Computed values

* tetragonal GeSiS₄ [I-4]: revPBE0 theoretical band gap 4.37 eV